Calculated properties

| Formula | System | Theory | Remark | Shortest edge of the pseudocubic cell [Å] | Middle edge of the pseudocubic cell [Å] | Longest edge of the pseudocubic cell [Å] |
|---|---|---|---|---|---|---|
| silicon-doped HfO₂, orthorhombic, space group Pbcn (No. 60), 6.25% cation-site doping | polar-phase (001) in-plane lattice, ε∥ = +3%, this phase in its lowest-energy epitaxial orientation, single quasirandom Hf₃₀Si₂O₆₄ supercell | r²SCAN | not checked against measurements | 4.948 | 5.147 | 5.457 |
| polar orthorhombic (Pca21) Hf₀.₅Zr₀.₅O₂ with Ca on 3.12% of the cation sites and compensating vacancies on 1.56% of the O sites | polar-phase (001) in-plane lattice, ε∥ = -1%, this phase in its lowest-energy epitaxial orientation, single quasirandom Zr₁₆Hf₁₅CaO₆₃ supercell | r²SCAN | not checked against measurements | 5.005 | 5.131 | 5.216 |
| gadolinium and titanium co-doped monoclinic HfO₂ (P21/c) on 6.25% and 3.12% of cation sites respectively, with 1.56% of O sites vacant for charge compensation | zero external stress, random alloy modelled by one Hf₂₉Gd₂TiO₆₃ SQS | r2SCAN+rVV10 | not checked against measurements | 5.123 | 5.193 | 5.272 |
| vacancy-compensated Ni-doped HfO₂ (monoclinic, P21/c) with 3.12% Ni on cation sites and 1.56% vacancies on O sites | zero external stress, random alloy modelled by one Hf₃₁NiO₆₃ SQS | GGA-PBEsol | not checked against measurements | 5.097 | 5.167 | 5.272 |
| charge-compensated Ca-doped tetragonal ZrO₂ (P42/nmc) with Ca on 3.12% of cation sites and vacancies on 1.56% of O sites | polar-phase (001) in-plane lattice, ε∥ = -3%, this phase in its lowest-energy epitaxial orientation, single quasirandom Zr₃₁CaO₆₃ supercell | GGA-PBEsol | not checked against measurements | 4.903 | 5.101 | 5.215 |
| tetragonal (P42/nmc) Hf₀.₅Zr₀.₅O₂ doped with Ca on 3.12% of the cation sites, with compensating vacancies on 1.56% and uncompensated vacancies on 3.12% of the O sites | zero external stress, random alloy modelled by one Zr₁₆Hf₁₅CaO₆₁ SQS | LDA | not checked against measurements | 5.022 | 5.029 | 5.088 |
| polar orthorhombic (Pca21) HfO₂ with Al on 6.25% of the cation sites and compensating vacancies on 1.56% of the O sites | polar-phase (001) in-plane lattice, ε∥ = +1%, this phase in its lowest-energy epitaxial orientation, single quasirandom Hf₃₀Al₂O₆₃ supercell | GGA-PBEsol | not checked against measurements | 4.976 | 5.048 | 5.271 |
| HfO₂ in the polar orthorhombic Pca2_1 phase | lattice-matched to the polar phase's (001) plane under 0% biaxial strain, in its own preferred orientation by energy | r²SCAN | not checked against measurements | 5.030 | 5.059 | 5.247 |